Simulation summary

Formula  Symmetry  Case  Theory  Remark  Result
SnCaSeS  I-4m2, no. 119  -  MS2  doubtful: it includes the strain energy of another functional's geometry  enthalpy of mixing ΔH_mix from the P4/mmm end members CaSnS2 and CaSnSe2 8.439 meV atom⁻¹
BiFeO4  Cmmm, no. 65  neutral V_Bi center, simulation box of 24 atoms  hybrid DFT (HSE06)  -  density of states N(E) averaged over approximately EF ± 0.4 eV 0.117 states/eV per atom; spin polarisation of the electronic states near the Fermi level 35.52 %; total spin magnetic moment of the cell 15 μ_B; largest single-site spin moment (m_max) 3.536 μ_B
La2Mg3Sr  P4/mmm, no. 123  (110) surface plane, 11.3 Å thick film  MS1  doubtful: it includes the strain energy of another functional's geometry  E_surf 0.7 J/m2
In3Sc2La  P4/mmm, no. 123  Mn_Sc center, 1 in every 8 substituted  PBEsol+DMFT  -  largest lasting magnetic moment of any d shell in the paramagnetic regime 3.640 μ_B; max. d-shell μ_inst 3.754 μ_B